Relaxed structures from a DFT study of Ir on Al's site in Al2O3 (R-3c)

They can include metastable forms, forms that only their symmetry keeps from distorting, and reference structures, such as a clean host or a free molecule. Many lattices were held, and may come from another functional. Learned potentials proposed many of the starting structures, and made any amorphous part.

A supercell with the defect (75 Al, 1 Ir and 114 O atoms, charge -2), relaxed in HSE06:
190
Lattice="4.7596 10.9917 -4.3321 7.1393 -9.6178 -4.3321 -11.8989 -1.374 -4.3321" pbc="T T T"
Al 0.002 0.002 -11.089
Al -0.006 -2.749 -10.617
Al -2.379 1.373 -10.591
Al 2.387 1.387 -10.6
O -0.931 -4.126 -9.773
O 1.647 -2.861 -9.784
O -0.73 -1.256 -9.773
O 4.038 -1.217 -9.81
O 1.464 0.014 -9.788
O -0.724 1.264 -9.754
O 4.034 1.285 -9.754
O -3.108 -5.386 -9.749
O -3.103 -2.857 -9.743
O -3.297 0.002 -9.744
O 6.21 0.015 -9.744
O -3.095 2.842 -9.724
O 1.646 2.861 -9.75
O -0.918 4.119 -9.745
O -3.101 5.377 -9.741
Al 2.391 -1.368 -8.972
Al -4.752 -5.489 -8.9
Al 0.006 -5.492 -8.93
Al -2.365 -1.377 -8.904
Al 7.107 -1.37 -8.88
Al -4.756 2.735 -8.892
Al 0 2.746 -8.901
Al 4.764 2.765 -8.902
Al -2.382 6.866 -8.907
Al -4.758 -8.24 -8.428
Al -2.36 -4.117 -8.415
Al 2.385 -4.081 -8.407
Al -4.752 -0.009 -8.422
Al 0.003 0.003 -8.445
Al 4.766 0.019 -8.446
Al 9.504 -0.011 -8.418
Al -2.39 4.11 -8.426
Al 2.367 4.137 -8.428
Al -4.768 8.246 -8.436
O 3.285 -2.573 -7.815
O 0.691 -4.276 -7.674
O 0.949 -1.335 -7.67
O -3.84 -9.606 -7.585
O -6.397 -8.363 -7.578
O -1.656 -8.351 -7.588
O -4.031 -6.759 -7.58
O 0.734 -6.773 -7.587
O -6.198 -5.496 -7.581
O -1.468 -5.523 -7.61
O 3.299 -5.476 -7.582
O -4.019 -4.233 -7.583
O 5.501 -4.246 -7.581
O -6.407 -2.641 -7.593
O -1.623 -2.632 -7.59
O 7.858 -2.64 -7.56
O -3.831 -1.38 -7.585
O 10.438 -1.377 -7.58
O 5.698 -1.349 -7.583
O -6.402 -0.112 -7.581
O -1.653 -0.105 -7.603
O 3.125 -0.063 -7.612
O 7.865 -0.095 -7.551
O -4.032 1.474 -7.573
O 0.728 1.484 -7.588
O 5.49 1.49 -7.58
O 10.242 1.487 -7.586
O -6.224 2.73 -7.569
O -1.462 2.738 -7.577
O 3.296 2.759 -7.583
O 8.061 2.759 -7.58
O -4.032 3.991 -7.579
O 0.716 3.986 -7.577
O 5.478 3.996 -7.569
O -6.415 5.606 -7.591
O -1.686 5.59 -7.579
O 3.078 5.598 -7.569
O 0.785 6.777 -7.589
O -3.846 6.871 -7.589
O -6.418 8.132 -7.599
O -1.657 8.129 -7.594
O -4.028 9.74 -7.593
Al 4.769 -2.746 -6.765
Al -2.38 9.621 -6.758
Al -7.12 -6.873 -6.74
Al -2.384 -6.862 -6.736
Al 2.384 -6.855 -6.727
Al -4.759 -2.752 -6.734
Al 0.1 -2.748 -6.713
Al 9.516 -2.75 -6.737
Al -7.141 1.366 -6.738
Al -2.377 1.359 -6.732
Al 2.378 1.397 -6.741
Al 7.141 1.387 -6.736
Al -4.762 5.483 -6.742
Al -0.049 5.456 -6.735
Al 4.713 5.484 -6.714
Al 2.45 -1.311 -6.361
Al 2.363 -9.6 -6.258
Al 0.004 -5.522 -6.291
Al -7.134 -1.378 -6.265
Al -2.364 -1.394 -6.267
Al -9.521 2.748 -6.257
Al -4.759 2.74 -6.254
Al -0.007 2.73 -6.255
Al 4.764 2.749 -6.261
Al 7.154 6.813 -6.272
Al -2.393 6.87 -6.261
Al -4.752 -5.49 -6.25
Al 4.753 -5.475 -6.241
Al 7.147 -1.363 -6.247
Al 2.294 6.892 -6.238
O 1.812 -2.889 -6.028
O -0.76 -4.099 -5.485
O 4.063 -1.46 -5.455
O -0.707 -1.424 -5.494
O -3.303 5.469 -5.452
O 4.015 -9.719 -5.413
O 1.651 -8.119 -5.413
O 6.407 -8.129 -5.414
O -0.927 -6.882 -5.426
O 3.84 -6.862 -5.417
O -3.11 -5.608 -5.411
O 1.645 -5.598 -5.415
O 6.416 -5.607 -5.413
O -5.504 -4.011 -5.433
O 4.061 -3.996 -5.415
O -3.315 -2.755 -5.43
O -8.057 -2.748 -5.421
O 6.234 -2.742 -5.418
O -10.239 -1.468 -5.38
O -5.493 -1.487 -5.421
O -7.866 0.114 -5.421
O -3.109 0.101 -5.418
O 1.672 0.112 -5.431
O 6.417 0.119 -5.406
O -10.44 1.38 -5.412
O -5.682 1.367 -5.413
O -0.918 1.365 -5.41
O 3.843 1.382 -5.415
O -7.867 2.63 -5.421
O -3.109 2.625 -5.412
O 1.65 2.638 -5.42
O 6.414 2.63 -5.411
O -5.485 4.222 -5.438
O -0.74 4.218 -5.415
O 4.019 4.221 -5.407
O 1.43 5.486 -5.397
O 6.217 5.462 -5.355
O 3.991 6.744 -5.404
O -0.762 6.752 -5.39
O 6.423 8.349 -5.421
O 3.814 9.615 -5.415
O 1.594 8.362 -5.322
Al 2.229 -3.939 -4.66
Al 4.749 -8.238 -4.571
Al -9.517 0.005 -4.571
Al -4.763 -0.008 -4.569
Al 0.023 -0.037 -4.555
Al 4.765 -0.001 -4.574
Al -2.392 4.12 -4.569
Al 2.372 4.121 -4.567
Al 4.753 8.232 -4.618
Al -2.344 -4.09 -4.533
Al 2.381 -6.805 -4.074
Al -4.744 -2.77 -4.074
Ir 0.092 -2.794 -4.097
Al 4.755 -2.768 -4.116
Al -7.142 1.378 -4.095
Al -2.372 1.366 -4.089
Al 2.377 1.367 -4.09
Al -0.003 5.499 -4.088
Al 4.765 5.489 -4.087
O 3.123 -2.853 -3.27
O -6.237 0.014 -3.251
O 0.729 1.307 -3.255
O 3.168 -5.42 -3.208
O -2.083 -2.88 -3.166
O -4.092 -1.228 -3.24
O 0.805 -1.114 -3.17
O -1.463 -0.002 -3.246
O 3.323 0.008 -3.249
O -4.033 1.275 -3.25
O -1.66 2.861 -3.246
O 3.106 2.856 -3.249
O 0.92 4.125 -3.246
O 3.105 5.376 -3.246
O 1.012 -4.292 -3.119
Al -2.42 -1.358 -2.401
Al 2.401 -1.389 -2.41
Al -0.009 2.755 -2.409
Al 0.008 0 -1.912
